Computed values

With DFT (r2SCAN), we obtain for the Si(Hf) defect in baddeleyite-type HfO₂ (total magnetization (μB): 1 for q = -1, 0 for q = -2) (remark: such values missed their lab check) a structural relaxation energy of the q = -1 state from the atomic positions of the q = -2 state of 1.12 eV, a S_HR in charge state -1, from the geometry of charge state -2 of 22, a ħΩ (charge -1, -1/-2 configuration coordinate) of 46 meV, a structural relaxation energy of the q = -2 state from the atomic positions of the q = -1 state of 0.85 eV, a S_HR in charge state -2, from the geometry of charge state -1 of 18 and a ħΩ (charge -2, -1/-2 configuration coordinate) of 39 meV.
Calculations on the Cᵢ defect in monoclinic Ga₂O₃ (total magnetization (μB): 0 for q = +4, 1 for q = +3) with HISS (remark: one charge is never the lowest (negative U); such values missed their lab check) yield a structural relaxation energy of the q = +4 state from the atomic positions of the q = +3 state of 2.44 eV, a S_HR in charge state +4, from the geometry of charge state +3 of 53, a ħΩ (charge +4, +4/+3 configuration coordinate) of 43 meV and a ħΩ (charge +3, +4/+3 configuration coordinate) of 46 meV.
Calculations on the Cl(C) defect in 4H-SiC (at a hexagonal (h) C lattice site, total spin moment 1 μB in the +2 charge state and 0 μB in the +1 charge state) with DD-r²SCAN (remark: the spin is unsure; such values missed their lab check) yield a structural relaxation energy of the q = +2 state from the atomic positions of the q = +1 state of 0.50 eV, a S_HR in charge state +2, from the geometry of charge state +1 of 7.6, a ħΩ (charge +2, +2/+1 configuration coordinate) of 60 meV, a structural relaxation energy of the q = +1 state from the atomic positions of the q = +2 state of 0.35 eV, a S_HR in charge state +1, from the geometry of charge state +2 of 5.3 and a ħΩ (charge +1, +2/+1 configuration coordinate) of 58 meV.
With HISS, we obtain for the Ir(Ga) defect in monoclinic InGaZnO₄ in #10 (no cation disorder, net spin moment per supercell 0 μB in charge state +2 and 1 μB in charge state +1) (remark: such values missed their lab check) a structural relaxation energy of the q = +2 state from the atomic positions of the q = +1 state of 1.31 eV, a S_HR in charge state +2, from the geometry of charge state +1 of 36, a ħΩ (charge +2, +2/+1 configuration coordinate) of 33 meV, a structural relaxation energy of the q = +1 state from the atomic positions of the q = +2 state of 1.43 eV, a S_HR in charge state +1, from the geometry of charge state +2 of 38 and a ħΩ (charge +1, +2/+1 configuration coordinate) of 34 meV.
Calculations on the Mgᵢ defect in Si-I (total magnetization (μB): 0 for q = +2, 1 for q = +1) with DD-r²SCAN (remark: depends on the cell's size; such values missed their lab check) yield a structural relaxation energy of the q = +2 state from the atomic positions of the q = +1 state of 0.01 eV, a S_HR in charge state +2, from the geometry of charge state +1 of 0.18, a ħΩ (charge +2, +2/+1 configuration coordinate) of 32 meV, a structural relaxation energy of the q = +1 state from the atomic positions of the q = +2 state of 0.01 eV, a S_HR in charge state +1, from the geometry of charge state +2 of 0.17 and a ħΩ (charge +1, +2/+1 configuration coordinate) of 32 meV.
Calculations on the Fᵢ–V(Ge) center in zincblende SiGe in #216 (atomically ordered alloy, net magnetization 2 μB/cell (q = -1), 1 μB/cell (q = -2)) with HISS (remark: the spin is unsure; such values missed their lab check) yield a structural relaxation energy of the q = -1 state from the atomic positions of the q = -2 state of 0.17 eV, a S_HR in charge state -1, from the geometry of charge state -2 of 17, a ħΩ (charge -1, -1/-2 configuration coordinate) of 10 meV, a structural relaxation energy of the q = -2 state from the atomic positions of the q = -1 state of 0.20 eV, a S_HR in charge state -2, from the geometry of charge state -1 of 15 and a ħΩ (charge -2, -1/-2 configuration coordinate) of 13 meV.
Calculations on the V(N)–V(Ga) center in wurtzite GaN (total magnetization (μB): 2 for q = +2, 1 for q = +1) with hybrid DFT (HSE06) (remark: such values missed their lab check) yield a structural relaxation energy of the q = +2 state from the atomic positions of the q = +1 state of 0.50 eV, a S_HR in charge state +2, from the geometry of charge state +1 of 12, a ħΩ (charge +2, +2/+1 configuration coordinate) of 33 meV, a structural relaxation energy of the q = +1 state from the atomic positions of the q = +2 state of 0.56 eV, a S_HR in charge state +1, from the geometry of charge state +2 of 13 and a ħΩ (charge +1, +2/+1 configuration coordinate) of 36 meV.
Calculations on the Ni(Ga) defect in zincblende GaAs in #216 (total magnetization (μB): 2 for q = -1, 1 for q = -2) with DD-r²SCAN (remark: such values missed their lab check) yield a structural relaxation energy of the q = -1 state from the atomic positions of the q = -2 state of 0.14 eV, a S_HR in charge state -1, from the geometry of charge state -2 of 9.4, a ħΩ (charge -1, -1/-2 configuration coordinate) of 14 meV, a structural relaxation energy of the q = -2 state from the atomic positions of the q = -1 state of 0.13 eV, a S_HR in charge state -2, from the geometry of charge state -1 of 9.0 and a ħΩ (charge -2, -1/-2 configuration coordinate) of 14 meV.
With DFT (r2SCAN), we obtain for the V(O)–B(Si) center in alpha-quartz SiO₂ in #154 (total magnetization (μB): 1 for q = 0, 0 for q = -1) (remark: the pair isn't bound at some charges; such values missed their lab check) a structural relaxation energy of the q = 0 state from the atomic positions of the q = -1 state of 2.85 eV and a structural relaxation energy of the q = -1 state from the atomic positions of the q = 0 state of 1.69 eV.
With DFT (r2SCAN), we obtain for the Auᵢ defect in alpha-Al₂O₃ in #167 (μ_tot(q = +1) = 0 μB, μ_tot(q = 0) = 1 μB, q = 0 in a metastable atomic configuration) (remark: one charge is never the lowest (negative U); it has rearranged away from the named sites; such values missed their lab check) a structural relaxation energy of the q = +1 state from the atomic positions of the q = 0 state of 2.01 eV, a S_HR in charge state +1, from the geometry of charge state 0 of 57, a ħΩ (charge +1, +1/0 configuration coordinate) of 30 meV, a ħΩ (charge 0, +1/0 configuration coordinate) of 28 meV and a photoluminescence linewidth at 0 K for recombination of a valence-band hole with the defect in charge state 0 of 0.64 eV.
With DFT (r2SCAN), we obtain for the Ge(N) defect in beta-Si₃N₄ in #176 (at the N site with 3 Si neighbors (average distance 1.74 Å), spin moment 1 μB in the 0 charge state and 0 μB in the -1 charge state, with the 0 charge state in a metastable structure) (remark: one charge is never the lowest (negative U); it has rearranged away from the named sites; such values missed their lab check) a structural relaxation energy of the q = 0 state from the atomic positions of the q = -1 state of 0.94 eV and a structural relaxation energy of the q = -1 state from the atomic positions of the q = 0 state of 1.36 eV.
With DFT (r2SCAN), we obtain for the V(O) defect in cubic Y₂O₃ (total magnetization (μB): 0 for q = 0, 1 for q = -1) (remark: from an extrapolated curve; such values missed their lab check) a structural relaxation energy of the q = -1 state from the atomic positions of the q = 0 state of 0.67 eV and a S_HR in charge state -1, from the geometry of charge state 0 of 16.